Calculated properties

Task: estimate the r²SCAN+rVV10 result for the reaction HfCl4 → HfCl3* + Cl* at a full inhibitor layer of bis(dimethylamino)dimethylsilane (bound by SiMe2(NMe2)2 → SiC6H17N2* + ½ H2; 2.0 per nm²) on Mo (110), bare (lateral cell area: 1.54 nm²) (remark: not checked against measurements; the inhibitors move aside, over an unknown barrier).
Answer: ΔE_rxn (separated reactants → adsorbed products) -2.06 eV

Task: estimate the rev-vdW-DF2 result for the reaction Al(CH2CHCH2)(C2H5)2* → Al(CH2CHCH2)(C2H5)* + C2H5* on Al/Rh-terminated RhAl(110) (remark: this method puts whole depositions too far uphill; a bond is so stretched that an adsorbate may be little more than its pieces).
Answer: ΔE of reaction with adsorbates at infinite separation -0.20 eV